Calculated properties

According to DFT (r2SCAN), ZnTiHf$_2$N [No. 123] has a Fermi-level density of states of 0.47 per eV per atom.

At the DFT (r2SCAN) level, Cu$_2$SmLiP$_2$ [No. 164] shows a Fermi-level density of states of 0.063 per eV per atom.

At the DFT (r2SCAN) level, Cd$_4$HgO$_5$ [No. 87] shows a Fermi-level density of states of 0.069 per eV per atom.

According to r2SCAN+rVV10, SnIn$_4$Te$_3$ [No. 140] has a Fermi-level density of states of 0.068 per eV per atom.

At the DFT (r2SCAN) level, CoMn$_2$CrN [No. 123] shows a Fermi-level density of states of 0.50 per eV per atom.

At the DFT (r2SCAN) level, ZrNi2Ir [P4/mmm] shows a Fermi-level density of states of 0.68 per eV per atom.

According to r2SCAN+U, Cu$_2$Eu$_2$CaO$_6$ [No. 15] has a Fermi-level density of states of 0.18 per eV per atom.

According to DFT (r2SCAN), Al$_4$CdPd$_5$ [No. 123] has a Fermi-level density of states of 0.31 per eV per atom.

At the DFT (r2SCAN) level, CoMgP [No. 129] shows a Fermi-level density of states of 0.42 per eV per atom.

At the DFT (r2SCAN) level, ZrNb3Rh6 [P21/m] shows a Fermi-level density of states of 0.68 per eV per atom.

According to DFT (r2SCAN), HfMoMn4 [F-43m] has a Fermi-level density of states of 0.64 per eV per atom.

At the DFT (r2SCAN) level, Ca6TaO8 [Fm-3m] shows a Fermi-level density of states of 0.31 per eV per atom.

At the DFT (r2SCAN) level, Ni$_2$YLaGe$_2$ [No. 164] shows a Fermi-level density of states of 0.89 per eV per atom.

According to DFT (r2SCAN), La6Co2Ge [Immm] has a Fermi-level density of states of 0.48 per eV per atom.

At the DFT (r2SCAN) level, Ti$_5$CN$_4$ [No. 71] shows a Fermi-level density of states of 0.37 per eV per atom.

According to DFT (r2SCAN), OsLaSi [No. 129] has a Fermi-level density of states of 0.72 per eV per atom.

At the DFT (r2SCAN) level, InPdTb [No. 189] shows a Fermi-level density of states of 0.82 per eV per atom.

According to DFT (r2SCAN), Ni$_{10}$NbCa [No. 47] has a Fermi-level density of states of 0.79 per eV per atom.

According to r2SCAN+rVV10, MnNi$_3$Te$_8$ [No. 12] has a Fermi-level density of states of 0.49 per eV per atom.

At the DFT (r2SCAN) level, Cu$_{10}$MgSc [No. 47] shows a Fermi-level density of states of 0.42 per eV per atom.

According to DFT (r2SCAN), Rh$_2$FeZr$_5$ [No. 55] has a Fermi-level density of states of 0.68 per eV per atom.

According to DFT (r2SCAN), Zn$_3$Pt$_2$Pd [No. 123] has a Fermi-level density of states of 0.20 per eV per atom.

According to DFT (r2SCAN), Al$_2$Au$_9$Ca [No. 141] has a Fermi-level density of states of 0.32 per eV per atom.

According to DFT (r2SCAN), SrPt5Sb2 [Immm] has a Fermi-level density of states of 0.67 per eV per atom.